Computed values

Q: What does PBEsol give for the band of the bend of OH bonded to two Al (the 3rd highest in wavenumber of 4 such; 2 modes per cell) at the reacting site before the step O-H* + O-MoF5* → (O)2MoF4* + HF (earlier: MoF6 binds at O-H and loses F as HF) on OH-terminated α-Al₂O₃(0001) with 15.3 bridging OH nm⁻² (1.4 nm² cell) (remark: not checked against measurements; less sure, as it couples to atoms that were held)?
A: The infrared intensity (per cell, field normal to the surface) is 17 km/mol.

Q: What does HSE06 on r²SCAN geometries give for an In atom (bonded to 5 O at 2.04 to 2.28 Å) in amorphous In-Ga-Zn oxide (In:Ga:Zn = 5:1:6) (defect-free, quenched sample 3) (remark: such values missed their lab check, which had only other elements; a learned potential made the glass)?
A: The quadrupole coupling C_Q of ¹¹⁵In is -268 MHz.

Q: What does rev-vdW-DF2//r²SCAN+rVV10 give for the reaction Zr(CH3)3* + F* + CH4(g) → Zr(CH3)4* + HF(g) at the added Zr atom (originally bonded to 6 F) on β-ZrF₄(100) plus one ZrF₄ formula unit (1.54 nm² cell) (remark: not checked against measurements)?
A: The reaction energy of the ligand's uptake is 2.77 eV.

Task: estimate the rev-vdW-DF2//r²SCAN+rVV10 result for the reaction O-H* + HfI4 → O-HfI3* + HI at a full inhibitor layer of aniline (bound by aniline + OH* → C6H6N* + H2O; 4.2 per nm²), less one molecule per cell, on amorphous HfO₂ film surface with an areal OH density of 6.7/nm² (1.19 nm² cell) (remark: not checked against measurements; one patch of a glass that a learned potential made).
Answer: transition-state energy (relative to the separated reactants) 0.61 eV, activation barrier (from the adsorbed state) 1.16 eV, shift of the transition-state energy by the inhibitor (inhibited less uninhibited surface, each at its best site) 2.34 eV, reaction energy (from the separated reactants to the adsorbed products) -0.04 eV and reaction energy (from the separated reactants to the separated products) -0.69 eV

Q: What does B2GP-PLYP-D3(BJ)//ωB97X-D3(BJ) give for the gas-phase dissociative ionization e⁻ + CF3CH=CHF → CF3⁺ + CHF=CH + 2 e⁻ (parent molecule: (E)-1,3,3,3-tetrafluoropropene) (remark: this method's mean absolute error is over its lab check's limit)?
A: The thermochemical threshold energy at 0 K is 13.77 eV.

Q: What does transition-state theory on r²SCAN+rVV10 give for trichloro(cyclopentadienyl)hafnium adsorbed on a full inhibitor layer of bis(dimethylamino)dimethylsilane (bound by SiMe2(NMe2)2 + H* → SiC4H12N* + C2H7N; 2.1 per nm²), less one molecule per cell, on amorphous SiO₂ film surface with an areal OH density of 4.1/nm² (1.45 nm² cell, gas at 10 Pa) (remark: not checked against measurements; one patch of a glass that a learned potential made; the reference layer relaxed to a lower form; the slab has a lower form; with estimated vibrations)?
A: The log10 of the equilibrium fractional coverage by the intact molecule, ignoring reactions (250 °C) is -7.9.

Q: What does r2SCAN give for an O atom (bonded to 1 In, 1 Ga and 1 Zn; 3.79 Å from the defect) at an O vacancy holding one H (charge -1; as H on metal; the missing O was bonded to 1 In, 1 Ga and 1 Zn; nearest metals Ga at 1.8 Å, Zn at 2.1 Å, In at 2.3 Å, Zn at 2.9 Å and Zn at 3.2 Å) in a-InGaZnO₄ at a low density of 5.24 g/cm³ (remark: not checked against measurements; a learned potential made the glass; it may ionize in a larger cell; metals trap two of the electrons, and in HSE06 such forms are almost never as stable as charge +1; without the cell's charged background, about 0.2 eV higher per unit of positive charge; with the core hole its sign may differ)?
A: The initial-state O 1s binding-energy shift (relative to its element's mean in the defect-free film) is -0.78 eV and the initial-state O 1s binding-energy shift (relative to the same atom without the defect) is -0.08 eV.

Task: estimate the LAK on r²SCAN geometries result for an In atom (bonded to 5 O; 3.80 Å from the defect) at an O vacancy holding one H (charge -1; as H on metal; the missing O was bonded to 2 In and 1 Ga; nearest metals In at 1.9 Å, Ga at 2.1 Å, In at 2.3 Å, Zn at 2.7 Å and Zn at 3.2 Å) in amorphous InGaZnO_x (In/Ga/Zn molar ratio 2/1/1) (remark: such values missed their lab check, which had only other elements; a learned potential made the glass; it may ionize in a larger cell; metals trap two of the electrons, and in HSE06 such forms are almost never as stable as charge +1).
Answer: quadrupole coupling C_Q of ¹¹⁵In -298 MHz

Task: estimate the a collision-limit estimate on ωB97M-V//PBE0-D3(BJ) result for the gas-phase reaction SiFCl3 → SiFCl2 + Cl (remark: not checked against measurements).
Answer: log10 of an upper bound on the high-pressure rate constant in s⁻¹ (200 °C) -34.7, log10 of an upper bound on the high-pressure rate constant in s⁻¹ (300 °C) -25.6 and log10 of an upper bound on the high-pressure rate constant in s⁻¹ (400 °C) -19.2

Q: What does B2GP-PLYP-D3(BJ)//ωB97X-D3(BJ) give for the gas-phase dissociative ionization e⁻ + AlCl3(NH3) → AlCl3 + NH3⁺ + 2 e⁻ (remark: not checked against measurements)?
A: The thermochemical threshold energy at 0 K is 11.64 eV.

Q: What does r²SCAN+rVV10 give for hydroxylated anatase TiO₂(001) (4.7 nm⁻² terminal OH) with 1.6 nm⁻² adsorbed HF (1.28 nm² cell) (remark: a rebuilt layer, which a real surface needn't reach)?
A: The mean Bader charge before the modification (surface O bonded to 1 H of the added atoms) is -1.13 e, the mean Bader charge after the modification (surface O bonded to 1 H of the added atoms) is -1.17 e, the mean length of the intact back bonds to Ti before the modification (surface O bonded to 1 H of the added atoms) is 1.820 Å and the mean length of the intact back bonds to Ti after the modification (surface O bonded to 1 H of the added atoms) is 1.800 Å.

Q: What does r²SCAN+rVV10 give for AsH3 adsorbed on Si0.5Ge0.5(100), with OH on each dimer's Si and H on its Ge, on alternate sides of the row (coverage 0.82 per nm², intact) (remark: not checked against measurements; one random arrangement of the alloy)?
A: The adsorption energy (negative if bound) is -0.27 eV.

Task: estimate the r2SCAN result for a pair made of B substituting for Si and P substituting for Si in sinoite (Si₂N₂O) (charge 0) (remark: such values missed their lab check).
Answer: initial-state N 1s binding-energy shift from the perfect crystal (one atom 3.2 Å from the defect's centre) 0.59 eV, initial-state Si 2p binding-energy shift from the perfect crystal (mean over 2 atoms 3.4 Å from the defect's centre) 0.18 eV, initial-state Si 2p binding-energy shift from the perfect crystal (one atom 3.7 Å from the defect's centre, the lower in value of 2 sorts there) -0.19 eV, initial-state Si 2p binding-energy shift from the perfect crystal (one atom 3.7 Å from the defect's centre, the higher in value of 2 sorts there) -0.13 eV, initial-state Si 2p binding-energy shift from the perfect crystal (one atom 3.8 Å from the defect's centre, the lower in value of 2 sorts there) -0.20 eV and initial-state Si 2p binding-energy shift from the perfect crystal (one atom 3.8 Å from the defect's centre, the higher in value of 2 sorts there) -0.10 eV

Task: estimate the DD-RSH-CAM result for Ba substituting for Zr in monoclinic ZrO₂ (P2₁/c) (remark: a charge may not be stable).
Answer: transition level above valence band (+1/0) 1.81 eV, transition level below conduction band (+1/0) 4.48 eV, transition level above valence band (0/-1) 1.94 eV and transition level below conduction band (0/-1) 4.35 eV

Q: What does transition-state theory on r²SCAN+rVV10 (no better than guessing on published processes) give for the initial uptake of bis(ethylcyclopentadienyl)ruthenium after the inhibitor pentanenitrile (100 Pa; a full layer wherever it stays) on bare Ru(0001) against SiOCH (modelled by methylated amorphous SiO₂ with 2.8 Si-CH₃ and 1.4 OH per nm²) (precursor at 10 Pa) (remark: this method missed its lab check on sticking probabilities; first steps on ideal surfaces, not a film's selectivity; one patch of a glass that a learned potential made; the limits are for a further step that takes 1 s or no time; the slab may have a lower form; this approach missed its lab check on selectivity; uptake on Ru(0001) is rough; uptake on SiOCH may be too high)?
A: The lower limit of log10 of the uptake rate on Ru(0001) over that on SiOCH (150 °C) is 16.0 and the upper limit of log10 of the uptake rate on Ru(0001) over that on SiOCH (150 °C) is 20.0.

Q: What does rev-vdW-DF2 on r²SCAN+rVV10 geometries give for the reaction P-O + H2 → P-H + H-O of one molecule with one P-O bond in phosphosilicate glass with one P to eight Si (modelled as Si32P4O74) (at one 1.57 Å bond picked as typical, with the attacked P bonded to 4 O, and the leaving O to 1 P and 1 Si at an angle of 153° to the bond) (remark: barely checked against measurements; the glass is a bond-switching model; probably about 0.2 eV too low, to judge by coupled cluster on molecules; the highest of 2 saddles; the H passes by way of another atom; a higher saddle may lie on the way)?
A: The transition-state energy (relative to the free gas and the empty glass) is 2.33 eV and the activation barrier (from the molecule's lowest state beside the bond) is 2.47 eV.

Q: What does r2SCAN give for ZnO (space group P63mc) doped with 1.2×10²¹ cm⁻³ Sr (2.78% of the Zn sublattice) (periodic array of neutral dopants, at the undoped r2SCAN lattice, no spin-orbit coupling) (remark: the same calculation in HSE06 missed its lab check)?
A: The calculated change in the band gap on doping (between the host-like band edges) is 0.075 eV.

Task: estimate the r²SCAN+rVV10 result for pseudomorphic Os on clean MgO(100) (remark: this method missed its lab check on wetting).
Answer: energy per atom to add monolayer 1 from the unstrained bulk metal (negative if it wets) 4.35 eV, energy per atom to add monolayer 2 from the unstrained bulk metal -0.92 eV, energy per atom to add monolayer 3 from the unstrained bulk metal 1.18 eV, change in surface energy from the first monolayer, against the bulk metal 7.93 J/m² and binding energy per atom of the first monolayer against free atoms (positive if bound) 4.21 eV

Measurements on GaP (F-43m) find a defect level above the valence band of 0.054 eV (for C, acceptor).
Task: estimate the G0W0 from r²SCAN + r²SCAN relaxation energies result for C substituting for Ga in zinc-blende GaP (F4̄3m) (remark: not converged with the cell's size; not checked against measurements).
Answer: transition level above valence band (+1/0) 1.18 eV and transition level above valence band (0/-1) 1.51 eV

Q: What does optB88-vdW//rev-vdW-DF2 give for the reaction Ir(MeCp)(chd)* → Ir(cyclo[C(CH2)CHCHCHCH])(chd)* + H* on Ir(111) precovered with 3.7 NH per nm² (1.61 nm² cell, chd: 1,3-cyclohexadiene) (remark: the same calculation in rev-vdW-DF2 missed its lab check on clean surfaces' barriers; the search may have missed a lower arrangement of the layer; it binds differently on the clean surface)?
A: The energy of the transition state less that on the clean surface, both relative to the gas is 0.69 eV.

Task: estimate the LDA result for a rutile cell of 8 TiO₂ formula units in which 2 Y and 1 Mo occupy Ti sites (lowest arrangement found, stress-free, space group Imm2, the ideal rutile cell's axes a ≤ b) (remark: not checked against measurements).
Answer: lattice constant a 4.706 Å, lattice constant b 4.706 Å, lattice constant c 3.132 Å, volume per formula unit 34.59 Å³ and largest deviation of a cell angle from 90° 4.4 degrees

Task: estimate the ωB97M-V//ωB97X-D3(BJ) result for the gas-phase dissociation AgCl(CNMe)⁺ → Ag(CNMe)⁺ + Cl (CNMe: methyl isocyanide) (remark: not checked against measurements).
Answer: dissociation energy at 0 K 0.78 eV

Q: What does ωB97M-V/SMD//B3LYP-D4 give for the second transition state in the aqueous cleavage of the Si-N bond of SiH(NH2)2-NHSiH3 (a cluster model of hydrogen-rich nitride or polysilazane) by HF with H3O⁺ (3 further explicit waters, etchant at 1 mol/L, its parts already together, associative path; at this point: Si-O forms)?
A: The Si-N Wiberg bond order (bond to the leaving group) is 0.77, the intrinsic atomic orbital charge on the central Si is 1.57 e, the intrinsic atomic orbital charge on the leaving N is -1.20 e and the Si-O Wiberg bond order (forming bond) is 0.06.

Q: What does RPBE on rescaled r²SCAN geometries give for migration of the P interstitial in nickel silicide (NiSi) (Pnma) (at rest P takes a site of Ni and pushes that atom out) (remark: not checked against measurements; reaching this path from the most stable site may cost more)?
A: The migration barrier for diffusion along [010] (without zero-point energy) is 1.45 eV and the migration barrier for diffusion along [010] (with zero-point energy from r2SCAN) is 1.44 eV.